Computed values

trigonal CN3Nb2Ta2 (space group P3m1, #156) was studied in r2SCAN meta-GGA, where its unit-cell parameter a equals 2.972 angstrom and its c-axis lattice parameter equals 11.49 angstrom.

Br substituting for Te (site 2 of 2) in Mg4S3Te (space group Pm) (1 in 4) was studied in DFT (PBEsol) (remark: doubtful: the moment doesn't fit the electron count, so bands are partly filled on this k-mesh), where its total spin moment per cell equals 0.889 μB and its largest on-site spin moment equals 0.053 μB.

Within r2SCAN meta-GGA, trigonal Al2B3GaN3P3 (space group P31m, #157) is found to have a calculated smallest direct gap of 1.306 eV.

Within DFT (PBE), Cu_Ca (site 3 of 3) in rhombohedral alite (C3S) (1/9 substitution) is found to have a calculated widest DOS gap near the Fermi level EF of 2.136 eV and a calculated HOMO-LUMO gap of 0.564 eV.

tetragonal InN4Sc2Y (space group P4/mmm, #123) was studied in DFT (PBEsol), where its unit-cell parameter a equals 4.628 angstrom and its c-axis lattice parameter equals 4.637 angstrom.

The (10-10) surface of ZrTa2C3 (space group P-3m1) (8.3 Å film) was studied in DFT (PBE), where its calculated band gap equals 0.00 eV.

Within r2SCAN meta-GGA, neutral B_i in hexagonal In2Mg3Zn (space group P-62m, #189) (36 atoms per supercell, pure elements as reference) (remark: doubtful) is found to have a formation energy E_f of 1.63 eV.

Within r²SCAN+SOC, Zr_Ta in trigonal N4Nb2TaTi (space group P3m1, #156) (1/4 substitution) (remark: doubtful: it includes the strain energy of another functional's geometry) is found to have a substitution energy E_sub of -0.92 eV.

Within SevenNet-0 (machine-learned potential), a neutral Al vacancy in Y2ScAlN4 (space group P2/m) (32-atom cell, from the pure elements) is found to have a formation energy E_f of 5.91 eV.

Within DFT (PBE), a sheet of VWS2Se2 (remark: doubtful) is found to have a vacuum work function of 5.66 eV.

HfTi2SiO8 (space group Pm) was studied in r2SCAN meta-GGA, where its directionally averaged hole effective mass (harmonic mean) equals 1.882 m0.

Within DFT (PBE), neutral Va_Mg in rhombohedral MgMnO6Ti2 (space group R3, #146) (40-atom host supercell) is found to have a total spin moment per cell of 18 μB and a largest on-site spin moment of 4.254 μB.

the hexagonal LiNa3S4 (11-20) surface (space group P-6m2, #187) (4.3 Å thick) was studied in DFT (PBEsol), where its surface formation energy equals 0.35 J/m².

monoclinic MoN6NbWZr3 (space group Cm, #8) was studied in MACE-MPA-0 (machine-learned potential), where its atomic volume equals 11.6 Å³/atom.

Within DFT (PBE), the trigonal CGeSi2 (11-20) surface (space group P3m1, #156) (6.8 Å thick) is found to have an electron affinity (EA) of 4.32 eV.

A (100) film of SnSi (about 11 Å thick) was studied in DFT (PBE), where its vacuum work function equals 4.30 eV.